Calculated properties

Crystal & Symmetry & Method & Remark & Enthalpy of formation [eV/atom] \\
\hline
RbLi3In4H4 & Pm & PBEsol & - & -0.09 \\
Ga$_3$AlS$_4$Cl$_4$ & No. 8 & r2SCAN+D3(BJ) & - & -1.24 \\
Na3WO4 & I-42m & TM & doubtful: it includes the strain energy of another functional's geometry & -1.82 \\
In$_2$Ir$_3$Sc$_2$ & No. 160 & r²SCAN & - & -0.71 \\
CoRuV$_6$ & No. 200 & SevenNet-l3i5 (machine-learned potential) & - & -0.22 \\
Lu$_3$CAs & No. 63 & BEEF-vdW & - & -0.76 \\
La$_3$TeO$_3$ & No. 148 & r²SCAN & - & -3.18 \\
GaMo$_2$C & No. 12 & r²SCAN & - & -0.11 \\
NaAg2AlH6 & Fm-3m & RPA@r2SCAN & - & 0.36 \\
UFe2Ge2 & I4/mmm & BEEF-vdW & - & -0.26 \\
Na2ZrSO6 & R-3 & RPA@r2SCAN & doubtful: it includes the strain energy of another functional's geometry & -2.02 \\
Pt$_2$Co$_3$Fe$_3$ & No. 99 & MACE-MPA-0 (machine-learned potential) & - & -0.06 \\
MnSrBaO$_4$ & No. 107 & vdW-DF & doubtful: it includes the strain energy of another functional's geometry & -2.77 \\
Ga$_3$InBSb$_5$ & No. 160 & PET-MAD-S 1.6 (machine-learned potential) & - & 0.00 \\
BiAsS$_4$ & No. 82 & SCAN+rVV10 & doubtful: it relaxed to a cell whose proportions differ from the given one's by over 8% & -0.09 \\
MnNbSe$_5$ & No. 11 & r2SCAN+rVV10 & not the ground state & -0.75 \\